Computed values

crystal  symmetry  theory  shear modulus [GPa]  Young's modulus [GPa]
Ba4Ga2O7  P21/c  r2SCAN+rVV10  32  84
C6H12PN3  R3m  r2SCAN  5  12
hexagonal antiperovskite Ba3SbN  P63/mmc  r2SCAN  13  34
YCrB2O6  R-3  r2SCAN  78  204
Co4Fe3  I4/mmm  r2SCAN  122  306
caesium perchlorate  Pnma  r2SCAN  5  14
CoSc2Ge2  C2/m  r2SCAN  69  171
NiCoV6  Pm-3  r2SCAN  110  283